Computed values

Crystal, Symmetry, Case, Method, Remark, Result, lab value
CuPt-type GaInAs2(11-20) surface, -, film thickness 8.3 Å, HSEsol, -, valence band maximum below the vacuum level 5.38 eV, -
rutile germanium oxide(001) surface, -, film thickness 7.2 Å, rSCAN, -, CBM depth below vacuum 6.33 eV, -
B6P4SbAs, C222, -, MACE-MPA-0 (machine-learned potential), -, K_0 158 GPa, -
VScAs2Br2, Pm, "2D sheet, 1L nanosheet", PBE+D3(BJ), -, E_f -0.66 eV/atom, -
baddeleyite titanium(IV) oxide(100) surface, -, film thickness 14.1 Å, DFT-PBEsol, -, CBM depth below vacuum 5.33 eV, "TiO2 (rutile, P42/mnm): electron affinity = 3.9 eV (approximate)"
SnGe2N4, Imma, -, PET-OMat-S (machine-learned potential), -, K_0 184 GPa, -
chalcopyrite AgGaS2, I-42d, "(110) surface, 10.0 Å film", PBE0@PBE, -, valence band maximum below the vacuum level 7.20 eV, -
ReCaSr2S6, I4/m, -, DFT-PBEsol, -, E_f -1.21 eV/atom, -
Pb5S4Se(010) surface, C2/m, film thickness 6.4 Å, DFT-PBE, -, valence band maximum below the vacuum level 4.42 eV, -
fluorite-type LuH2, Fm-3m, "Ta substituting for Lu, 1 in 8", optB88-vdW, doubtful: it includes the strain energy of another functional's geometry, substitutional energy 2.02 eV, -
SrCuP, P63/mmc, "Se substituting for P, 1 in 8", DFT (r2SCAN), doubtful, electronic DOS in a window of about ±0.4 eV centered on the Fermi energy 0.202 states/eV per atom, -
NbLi3S4, P-43m, "point defect Cu_{Li}, 1 in every 12 substituted", optB88-vdW, -, substitutional energy 1.75 eV, -
marcasite-type ruthenium ditelluride, Pnnm, -, DFT (r2SCAN), -, calculated minimum vertical band gap 1.251 eV, -
SbBr3, C2/m, "sheet, 2 layers", LDA (VWN), -, calculated E_gap 2.25 eV, -
GeCr2SiTe6, R3, -, HSEsol, -, magnetization M 0.60 μB per atom, -
TiRuO4, Cmmm, -, DFT (r2SCAN), -, electronic DOS in a window of about ±0.2 eV centered on the Fermi energy 0.391 states/eV per atom; spin polarization near the Fermi level -91.69 %; highest spin magnetic moment among all atomic sites 1.150 μB, -
Ga3AlN3P, Cm, "Zn substituting for Ga (site 3 of 3), 5.56% Zn", DFT (r2SCAN), doubtful, net spin magnetization integrated over the cell 0.333 μB; highest spin magnetic moment among all atomic sites 0.054 μB, -
alpha-quartz silicon(IV) oxide, -, -, DFT-PBE, -, average high-frequency dielectric constant 2.418; direction-averaged n(0) 1.555; double refraction (n_e − n_o) 0.010, "electronic permittivity = 2.4 (α-quartz), refractive index = 1.544 (quartz, optical frequencies), size of the birefringence = 0.009 (quartz, approximate value)"
Ni2LaGe2, I4/mmm, -, DFT-PBEsol, -, electronic DOS in a window of about ±0.2 eV centered on the Fermi energy 0.786 states/eV per atom, -
Cr3InO4Cl4, Pmm2, "2D sheet, number of layers: 2", r2SCANh, doubtful, CBM depth below vacuum 4.23 eV, -
Al2Ga2P3Cl3, C2, -, PET-OMat-S (machine-learned potential), -, E_f -0.63 eV/atom, -
ilmenite-type ZnTiO3, R-3, "(0001) surface, 9.4 Å film", DFT-PBE, -, CBM depth below vacuum 3.23 eV, -
GdAgS2, R3m, "(11-20) surface, 4.4 Å film", DFT-PBE, -, avg. NN distance r_NN 2.495 Å; separation of the film's two opposite outermost atomic planes 2.868 Å; smallest interatomic separation 2.421 Å, -
potassium tetrafluoroaurate(III) (KAuF4), I4/mcm, "point defect O_{F}, 1 in every 16 substituted", revPBE, doubtful: it includes the strain energy of another functional's geometry, substitutional energy 2.85 eV, -